| crystal | space group | theory | mixing enthalpy with respect to P4/nmm CeTeCl and P4/nmm CeSeCl [meV/atom] |
|---|---|---|---|
| Ce2TeSeCl2 | P4mm | SevenNet-l3i5 (machine-learned potential) | 21.46 |